Simulation summary

MnCl2(10-14), reaction Mn* + 2 Cl* + 2 CH3COOH(g) → Mn vacancy + Mn(CH3COO)2(g) + 2 HCl(g) at a top Mn atom (originally bonded to 5 Cl), 1.58 nm² cell by RPBE//r2SCAN+rVV10 (remark: r2SCAN+rVV10 missed its lab check on which materials etch) => total reaction energy per atom removed 1.66 eV
alpha-aluminium oxide, Cl_O–Mg_Al, lowest formation energy configuration for each q by HSE06 hybrid DFT (remark: not checked against measurements) => change in defect formation energy at -1.5% volumetric strain under hydrostatic deformation, charge state 0 369 meV, change in defect formation energy at +1.5% volumetric strain under hydrostatic deformation, charge state 0 -363 meV, ΔE_form (-2% biaxial strain, (001) plane, q = 0) 789 meV, ΔE_form (+2% biaxial strain, (001) plane, q = 0) -778 meV, E_form(ε = -1%) − E_form(ε = 0), uniaxial σ ∥ [100], q = 0, lowest-energy orientation 121 meV, E_form(ε = +1%) − E_form(ε = 0), uniaxial σ ∥ [100], q = 0, lowest-energy orientation -149 meV
α-quartz SiO2 [P3221], Al on Si's site next to Sn on Si's site, net spin 1 μB at charge 0 and 0 μB at charge -1 by HSE06 hybrid DFT (remark: the pair isn't bound at some charges) => trap level Et − Ev (1-/0) 1.54 eV, trap depth Ec − Et (1-/0) 6.29 eV
monoclinic ZrO2 [P21/c], Tc on Zr's site, charge -1, spin 1, about C1 symmetry, nucleus: O with 1 Tc at 2.00 Å and 2 Zr at 2.06 to 2.10 Å, 2.0 Å from the atom with the most spin by PBEsol on HSE06 geometries => ¹⁷O isotropic hyperfine coupling constant -0.78 MHz, uniaxial hyperfine constant b of the oxygen-17 nucleus (A∥ = a + 2b) -3.28 MHz, CQ(¹⁷O) -2.37 MHz, integrated spin magnetization in the atom's Voronoi volume 0.081 electrons
bare TiSi2 (001) substrate (C54 phase), N atom (bonded to 2 C and Hf, and to Ti of the surface; one of 2 alike) of intact adsorbed Hf(NEtMe)4, coverage 0.64 × 10¹⁴ cm⁻² by RPBE ΔSCF on r2SCAN+rVV10 geometries (remark: not checked against measurements; the thin slab distorts; the surface is metastable, as it has a lower form) => core-level N 1s binding-energy shift (relative to N bonded to 2 C and Hf in gaseous Hf(NEtMe)4, after adding the adsorbate-free surface's work function) -0.73 eV
amorphous In-Ga-Zn oxide (In:Ga:Zn = 1:3:6), O atom (bonded to 1 In and 3 Zn; 3.61 Å from the defect) at an O vacancy (charge 0; the missing O was bonded to 1 Ga and 3 Zn; nearest metals Ga at 1.4 Å, Zn at 1.7 Å, Zn at 1.8 Å, Zn at 2.5 Å and Zn at 3.5 Å) by HSE06 on r2SCAN geometries (remark: such values missed their lab check; a learned potential made the glass) => ¹⁷O quadrupolar coupling constant C_Q -2.85 MHz
interstitial H near the interface of pseudomorphic Al0.5Ga0.5N on GaN(0001), 6.3 Å into the Al0.5Ga0.5N from interface 1, the Ga face, (0001), of GaN against Al0.5Ga0.5N, bonded to 1 Ga + 1 N at charge +1, bonded to 2 Al + 1 Ga at charge -1, Fermi level at the VBM of GaN, against H2 molecules by HSE06 hybrid DFT (remark: one site in one model; its depth differs with its charge; not checked against measurements) => defect formation energy in charge state -1 4.89 eV
P42/nmc tetragonal HfO2 containing 3.12% strontium and 6.25% tantalum on the metal sites, σ = 0, single SQS configuration, Hf29Ta2SrO64 by HSE06 on r2SCAN+rVV10 geometries (remark: not checked against measurements; the tetragonal cell is distorted, and is tetragonal only on average) => theoretical electronic band gap (counting any defect levels) 5.43 eV
cubic Y2O3 [Ia-3], Bi on Y's site, on the Y site with 6 O neighbours at a mean 2.28 Å, net spin 0 μB at charge -2 and 1 μB at charge -3, in a metastable form at charge -3 by HISS (remark: one charge is never the lowest (negative U); such values missed their lab check) => vertical electron photoionization energy of the defect in charge state -3 1.68 eV
β-Si3N4(0001) with 6.0 NH2 and 6.0 NH per nm², band of the C-C stretch of CH2 bonded to C and Si (mixed with the rock of CH3 bonded to C; the higher in wavenumber of 2 such; one mode per cell) at the reacting site after the step N-H* + Si(nPr)Cl3 → N-Si(nPr)Cl2* + HCl, 1.5 nm² cell by DFT (PBEsol) (remark: the product may have lower forms) => mean bond distance of the stretching bonds 1.525 Å
zinc-blende carborundum, Zr_i, in the most stable geometry along its diffusion pathway by r2SCAN meta-GGA (remark: a rival form or path lies close; not checked against measurements) => relaxation volume in charge state +2 with the Fermi level at the valence band maximum 19.4 Å³, relaxation volume ΔV_rel of the +2 charge state, Fermi energy at the conduction band edge 18.5 Å³
bare Rh(111) surface, F atom (in F5W; bonded to W; F-W 1.89 Å) of the adsorbed product of the step WF6 → WF5* + F*, coverage 1.01 × 10¹⁴ cm⁻² by r2SCAN+rVV10 (remark: the product may have lower forms) => height h above the top non-H atom of the adsorbate-free slab 4.2 Å
freestanding 1L h-BN, one impact of a neutral 50 eV Ar atom, incident at 75° from the normal, on a line that passes 1.75 Å from N at the top and 1.78 Å from B at the top, slab at 0 K, at the moment of the greatest force on the projectile by RPBE on r2SCAN geometries (remark: not checked against measurements; one trajectory, not a mean) => potential energy with respect to the substrate at rest and the projectile at infinite separation 3.25 eV
amorphous 2:3:1 indium-gallium-zinc oxide, Ga atom (bonded to 5 O; 3.78 Å from the defect) at an O vacancy (charge 0; the missing O was bonded to 1 In and 2 Ga; nearest metals Ga at 1.6 Å, Ga at 1.6 Å, In at 2.3 Å, Ga at 3.5 Å and Ga at 3.8 Å) by r2SCAN meta-GGA (remark: not checked against measurements; a learned potential made the glass; with the core hole its sign may differ) => Ga 1s binding energy shift in the initial-state approximation, relative to the Ga mean in the pristine film 0.66 eV, initial-state gallium 1s core-electron binding energy minus that of the same atom without the defect 0.16 eV
Ta2C (ditantalum carbide) [P-3m1], Rh_C by RPBE on r2SCAN geometries (remark: not checked against measurements) => solution energy of Rh relative to bulk Rh and diamond 6.08 eV
TaAl3 [I4/mmm], D022 structure, in tension along [101], other stresses relaxed by RPBE (remark: not checked against measurements) => engineering tensile strain at peak stress 15 %
V2N (divanadium nitride) [P-31m], vacancy-mediated migration of Li, at a V lattice site with a paired V vacancy, rich limits bounded by the pure elements or by spontaneously forming vacancies, no competing compounds included by r2SCAN meta-GGA (remark: this method missed its lab check; a structure wasn't relaxed in its final electronic state; diffusion in real samples may be far faster) => Q with thermal equilibrium vacancies (V-rich limit) 5.21 eV, Q with thermal equilibrium vacancies (N-rich limit) 3.57 eV
beta-gallia [C2/m], Ca_Ga–Sn_Ga, lowest formation energy configuration for each q by HSEsol (remark: not checked against measurements) => relaxation volume in charge state +1 with the Fermi level at the valence band maximum 15.7 Å³, relaxation volume ΔV_rel of the +1 charge state, Fermi energy at the conduction band edge 22.8 Å³
thermal ALD of Ir on Ir(111) using CpIr(C2H4)2 and H2O2, doses: 10 Pa for 2 s then 100 Pa for 10 s, with 5 s purges by a mean-field microkinetic model on optB88-vdW//rev-vdW-DF2 (worse than guessing on published processes) (remark: this model missed its lab check; the model has no sink for the precursor's carbon, so any that stays limits growth; self-limited growth; the outcome rests on a by-product's vapour pressure, which is very unsure) => net Ir loading per cycle at T = 400 °C 0.57 atoms/nm²
substrate-free Hf0.5Zr0.5O2 film with a thickness of 8 cation layers, cut parallel to the (101) plane of the polar Pca21 crystal, polarized along c, alternating planes of hafnium and zirconium, 1 oxygen per 37 Å² of each face exchanged one-to-one for NH by PBEsol on r2SCAN+rVV10 geometries (remark: not checked against measurements; includes the effect of the field from its faces' net charge; it may have no barrier to the lower form; only metastable) => excess energy normalised to surface area, averaged over both sides, taking the crystal and free NH3 and H2O at 0 K as zero 2.206 J m-2, energy above the monoclinic bulk (space group P21/c), with NH3 and H2O referenced to the free molecules at 0 K 688.5 meV per cation
sphalerite-type ZnO with Sc occupying 8.33% of the cation sublattice and compensating vacancies occupying 4.17% of it, σ = 0, single SQS configuration, Zn42Sc4O48 by r2SCAN+rVV10 => mean Bader net atomic charge on scandium 2.04 e, mean Bader net atomic charge on zinc 1.28 e, mean Bader net atomic charge on oxygen -1.29 e
gallium zinc oxide (amorphous, 1 Ga per 5 Zn), O atom (neighbours Zn at 1.84 Å (which has 3 O), Zn at 1.89 Å (4 O), Zn at 1.94 Å (4 O); 2.89 Å from the defect) at an O vacancy (charge 0; the missing O was bonded to 1 Ga and 2 Zn; nearest metals Ga at 1.6 Å, Zn at 1.7 Å, Zn at 2.4 Å, Zn at 2.8 Å and Zn at 2.8 Å), 1 eV smearing, energy calibration from the experimental ZnO peak position by r2SCAN with half a core hole (remark: not checked against measurements; a learned potential made the glass) => absolute height of the 1st of 2 peaks in the oxygen K-edge absorption spectrum 1.05 Mb, cross section at the 2nd of 2 maxima in the O K-edge NEXAFS 0.52 Mb
Tb-substituted polar orthorhombic HfO2 with Tb on 6.25% of cation sites and 1.56% of the O sites vacant to compensate it, σ = 0, single SQS configuration, Hf30Tb2O63 by r2SCAN+rVV10 (remark: not checked against measurements) => unit-cell dimension a 5.249 Å, cell parameter b 5.035 Å, lattice parameter c 5.075 Å
indium zinc oxide (amorphous, 2 In per 1 Zn), In atom (bonded to 5 O; 3.68 Å from the defect) at an O vacancy (charge 0; the missing O was bonded to 3 In and 1 Zn; nearest metals In at 2.0 Å, In at 2.1 Å, In at 2.5 Å, Zn at 2.8 Å and In at 3.0 Å) by r2SCAN meta-GGA (remark: not checked against measurements; a learned potential made the glass; it may ionize in a larger cell; with the core hole its sign may differ) => In 1s binding energy shift in the initial-state approximation, relative to the In mean in the pristine film 0.02 eV, initial-state indium 1s core-electron binding energy minus that of the same atom without the defect 0.01 eV
gallium zinc oxide (amorphous, 1 Ga per 1 Zn), O atom (neighbours Ga at 1.82 Å (which has 4 O), Ga at 1.84 Å (4 O), Zn at 2.08 Å (4 O); 2.6 Å from the defect) at an O vacancy with one H 2.5 Å away (charge -1; as H on metal; the missing O was bonded to 1 Ga and 2 Zn; the metals nearest to the vacant site are Ga at 1.6 Å, Zn at 1.7 Å, Zn at 2.2 Å, Ga at 2.9 Å and Ga at 3.3 Å) by LAK ΔSCF on r2SCAN geometries (remark: not checked against measurements; a learned potential made the glass; metals trap two of the electrons; without the cell's charged background, about 0.2 eV higher per unit of positive charge) => core-electron binding energy shift ΔCEBE of O 1s from the O mean in the defect-free film -0.18 eV
bare GaN(10-10) surface, ordered monolayer of the alcohol C18H38O (R-OH → RO* + H*, R = octadecyl, H* on a surface anion), molecular coverage 2.43 nm⁻², 2 per periodic cell by rev-vdW-DF2 (remark: this kind of calculation missed its lab check; such changes were mostly too negative) => surface-dipole contribution to the work function change on coating (vacuum-level step, no band bending) -0.27 eV
the aqueous cleavage of the Si-O bond of Si(C(CH3)3)(OH)2-OSiH3 (a cluster model of a low-k film or a silane's monolayer) by HF, 3 further explicit waters, etchant at 1 mol/L, associative path by LC-ωPBE-D3(BJ)/SMD//B3LYP-D4 (remark: this method missed its lab check; the change with temperature is unreliable) => log10 k (Eyring, per bond, k in s⁻¹, 80 °C, 1 M etchant) -0.9
decomposition of SiH3CH3* to CH3* + SiH3* on t-WSi2(112) with Si termination and a precoverage of 16.9 F/nm², slab area 1.24 × 10⁻¹⁴ cm² per cell by harmonic transition-state theory on r2SCAN+rVV10//rev-vdW-DF2 (remark: the same calculation in rev-vdW-DF2 missed its lab check on clean surfaces' barriers; the surface itself rearranges; the layer rearranges into a lower form than its reference; the layer has a lower arrangement that the search missed; the barrier may be too high, as the path starts above the reactants' lowest state; counts from the reactant's rearranged layer; the top may be too high, as its layer is in a higher form than the reactant's; may include a further rebuilding of the surface; only an estimate, as no saddle converged) => log10 of the rate constant of the forward reaction in s⁻¹ at 200 °C -53.6, log10 of the rate constant of the forward reaction in s⁻¹ at 300 °C -42.4, log10 of the rate constant of the forward reaction in s⁻¹ at 400 °C -34.5
the aqueous cleavage of the Si-Si bond of Si(SiH3)F2-SiH3 (a cluster model of silicon) by F⁻, no further explicit waters, etchant at 1 mol/L, associative path by PBE0-D3(BJ)/SMD//B3LYP-D4 (remark: this method missed its lab check; with so few waters the separated reactants lie too high, so the etchant seems too reactive) => Gibbs free energy of the reactant complex relative to the separated reactants at 25 °C 16.8 kJ/mol, ΔGIM relative to the sum of the isolated reactants (adduct intermediate, T = 25 °C) -87.6 kJ/mol, ΔGPC relative to isolated reactants (T = 25 °C) -19.9 kJ/mol
gas-phase dissociative ionization e⁻ + Fe(dmbd)(CO)3 → Fe(dmbd)(CO)2⁺ + CO + 2 e⁻, dmbd: 2,3-dimethylbutadiene by B2GP-PLYP-D3(BJ)//ωB97X-D3(BJ) (remark: not checked against measurements; the double hybrid and the other functionals disagree; a ground state's spin is unsure) => thermodynamic threshold (T = 0 K) 9.71 eV
C substituting for Si at the coincidence interface of tetragonal MoSi2(110) with TiN(001), most stable site, one solute atom per 1.06 nm², matched at 6:12 surface cells, rotated by 1.7°, TiN strained by 2.7% and -3.8% by r2SCAN meta-GGA (remark: an idealized interface, with no sites tried inside the TiN) => nearest Si neighbor distance of the C solute 1.85 Å, nearest Ti neighbor distance of the C solute 2.07 Å, nearest Mo neighbor distance of the C solute 2.16 Å, Bader charge of the carbon solute -1.86 e, V_Vor(C solute) 11.3 Å³
lone Re ad-atom directly on RuAl(110), with no layer in between by r2SCAN+rVV10 (remark: this method missed its lab check on metal adatoms; the slab's magnetism may be an artefact) => energy change on adsorbing an isolated atom on the surface (negative if bound) -5.640 eV